Computed values

Q: What does r²SCAN+rVV10 give for Ra4Ba4PtHf7O24 (P-43m)?
A: The net moment is 0.00 μB/atom.

Q: What does r²SCANh give for Be2VN3 (Cmc2_1)?
A: The net moment is 0.00 μB/atom.